Simulation summary

the reaction Ir(MeCp)(cod)* → Ir(cod)* + (MeCp)* on Ir(111) precovered with 5.6 NH per nm², 1.61 nm² cell, cod: 1,5-cyclooctadiene by r2SCAN+rVV10//rev-vdW-DF2 (remark: the same calculation in rev-vdW-DF2 missed its lab check on clean surfaces' barriers; the layer has a lower arrangement that the search missed; the search may have missed a lower arrangement of the layer; DFT didn't follow the whole path) → activation barrier from the adsorbed reactant 1.91 eV, energy of the transition state relative to the gas-phase reactant 0.57 eV
reaction Ru(dmpd)2* → Ru(dmpd)* + dmpd* on Ru(0001) precovered with 1.3 dmpd per nm², 1.59 nm² cell, dmpd: 2,4-dimethylpentadienyl by rev-vdW-DF2 (remark: this method missed its lab check on clean surfaces' barriers; the saddle is mainly another motion than the bond's breaking) → activation barrier from the adsorbed reactant 1.11 eV
reaction Rh(Me-amd)(CO)2* → Rh(Me-amd)(CO)* + CO* on Rh(111) precovered with 10.2 O per nm², 1.57 nm² cell, Me-amd: N,N'-dimethylacetamidinate by rev-vdW-DF2 (remark: this method missed its lab check on clean surfaces' barriers) → activation barrier from the adsorbed reactant 0.28 eV, energy of the transition state relative to the gas-phase reactant -1.51 eV, energy of the transition state less that on the clean surface, both relative to the gas 1.85 eV
reaction Mo((CH3)3CN)2Cl2* → Mo((CH3)3CN)Cl2* + (CH3)3CN* on Mo(110) precovered with 24.0 B per nm², supercell area of 1.75 nm² by optB88-vdW//rev-vdW-DF2 (remark: the same calculation in rev-vdW-DF2 missed its lab check on clean surfaces' barriers; an adsorbed state may be short-lived; the barrier may be far too high, as the path may not begin at the reactant's lowest pose; the search may have missed a lower arrangement of the layer) → activation barrier from the adsorbed reactant 2.07 eV